r2SCAN gives Al2GeSe (I-42d) a slope of E_g(T) at 300 K from lattice expansion alone of 0.00 meV/K, a zero-point lattice expansion (ZPLE) contribution to the band gap ZPR of 6 meV and a lattice-expansion term of the band-gap renormalisation at 300 K of 4 meV. r2SCAN predicts that orthorhombic calcium zirconate has an electron-phonon contribution to the band gap temperature coefficient at 300 K (fixed lattice) of -0.51 meV/K, a band gap ZPR at fixed lattice parameters of -489 meV and an explicit electron-phonon contribution to the E_g shift at 300 K (zero-point plus thermal) of -560 meV. r2SCAN predicts that cubic aluminum antimonide has a slope of E_g(T) at 300 K from lattice expansion alone of 0.01 meV/K, a zero-point lattice expansion (ZPLE) contribution to the band gap ZPR of 5 meV and a lattice-expansion term of the band-gap renormalisation at 300 K of 5 meV. r2SCAN gives Ga3AlN4 (Pm) a slope of E_g(T) at 300 K from lattice expansion alone of -0.09 meV/K, a zero-point lattice expansion (ZPLE) contribution to the band gap ZPR of -58 meV and a lattice-expansion term of the band-gap renormalisation at 300 K of -70 meV.